DFT results

Formula & Case & Method & Remark & Fundamental frequency in the Morse oscillator model [1/cm] \\
\hline
α-cristobalite SiO2(101) with 4.9 single silanols per nm² & band of the O-H stretch of weakly hydrogen-bonded OH bonded to Si (2 modes per cell) at the reacting site after the step O-H* + SiMe3(NMe2) → O-SiMe3* + HNMe2, 1.6 nm² cell & r2SCAN+rVV10 & such values missed their lab check in r2SCAN+rVV10; the product may have lower forms; rough for a hydrogen-bonded group & 3584 \\